DFT results

Calculations on an O atom (bonded to 3 In and 1 Zn; 2.66 Å from the defect) at an O vacancy holding one H (charge +1; as H on metal; the missing O was bonded to 3 In and 1 Zn; nearest metals In at 2.1 Å, In at 2.2 Å, Zn at 2.6 Å, In at 2.7 Å and Zn at 2.9 Å) in amorphous indium gallium zinc oxide with an atomic ratio of In:Ga:Zn = 3:1:1 with HSE06 on r²SCAN geometries (remark: such values missed their lab check; a learned potential made the glass) yield a nuclear quadrupole coupling constant C_Q of ¹⁷O of -1.28 MHz.
Calculations on a B-on-Sb substitution in GaAlSb<sub>2</sub> [#115] (alloy with ordered site occupancies) with DD-RSH-CAM + a hydrogenic model with r²SCAN's band mass (remark: spin-orbit coupling matters here, and is left out) yield an acceptor ionization energy (−/0) of 0.02 eV, a (−/0) thermodynamic transition level below the conduction band edge of 1.14 eV, a (2−/−) thermodynamic transition level above the valence band edge of 0.09 eV and a (2−/−) thermodynamic transition level below the conduction band edge of 1.07 eV.
Calculations on the open step along [11-2] on the Ti-terminated (111) surface of TiN [#225] (unreconstructed single-layer step, (375) vicinal, 7.4 Å terraces, lowest-energy PBEsol edge termination at midway chemical potentials, least-coordinated atom Ti with 3 neighbours, 1 excess N per period relative to bulk and terraces, N atom with 4 neighbours within 2.53 Å) with PBEsol yield an outward displacement from the bulk position normal to the vicinal surface of -0.03 Å and a mean signed deviation of bond lengths from their bulk values of -3.9 %.
Calculations on V-doped ZnO (P63mc, 2.78% of Zn sites substituted, 1.2×10²¹ cm⁻³) (neutral dopants on a regular lattice, r2SCAN cell of the dopant-free crystal, SOC off) with HSE06 on r²SCAN geometries (remark: not checked against measurements) yield a calculated mean energy of the majority-spin V d level in the gap above the valence band edge of 0.88 eV, a calculated minimum energy of the spin-majority V d level in the band gap, measured from the valence band maximum of 0.85 eV, a calculated top of the spin-majority V d states within the gap relative to the valence band maximum of 0.90 eV, an occupation of the V d level in the gap, majority spin of 100 % and a V character of the majority spin in-gap V d level of 74 %.